Computed values

## Zr4Zn3AgIn4 in Imm2, no. 44
HSE results
remark: doubtful: the cell and its end members may not have kept one structure
mixing enthalpy with respect to P63/mmc ZrAgIn and P63/mmc ZrZnIn: -3.913 meV atom⁻¹

## RbSbO2 in C2/c
GGA-PBEsol results
bulk modulus: 26 GPa

## SrMg2TeO6 in R-3, at 7.5 GPa
GW (G0W0@HSE06) results
calculated smallest valence-to-conduction band gap at the same k-point: 7.188 eV

## ordered Si0.5Ge0.25Sn0.25 in Cm, no. 8
BEEF-vdW results
remark: without LO-TO splitting
maximum zone-center phonon frequency (no LO-TO splitting): 406 1/cm

## Ba4N2HI in R-3m, no. 166, uniaxial strain ε = +2.25% along [0001]
AM05 results
strain-induced change in total energy: 2.331 meV atom⁻¹
σ_uniaxial (tensile > 0): 1.214 GPa

## Ir2Co4AlGa5 in I4/mmm
GGA-PBEsol results
min. optical phonon freq. at Γ (imag. as negative): 90.07 1/cm

## HfZr3GeSi in C2
r²SCAN results
calculated energy band gap: 0.0 eV

## InAsO4 in I41/a
r²SCAN results
CBM effective mass: 0.23 mₑ